Simulation summary

Al vacancy on the Al-terminated (111̄) surface of C2/m CuAl, topmost atoms moved to the most stable positions found in the ideal cut's cell, axes with β = 125° by r²SCAN (remark: not checked against measurements; its lowest form is Al vacancy plus Al on Cu's site plus Cu on Al's site; another, rearranged cut of this plane is lower; this form of the face wouldn't be stable in equilibrium; the path runs obliquely to this direction) => Vineyard pre-exponential factor of the jump rate across [11̄0] 370 THz, unstable-mode frequency at the saddle point, across [11̄0] (magnitude) 2.0 THz
Rh vacancy on the Rh/Si-terminated (101) surface of MnP-type RhSi, lowest-energy surface reconstruction found within the (1×1) cell by r²SCAN (remark: not checked against measurements; a lower path may exist) => Vineyard pre-exponential factor of the jump rate across [010] 94 THz, unstable-mode frequency at the saddle point, across [010] (magnitude) 2.3 THz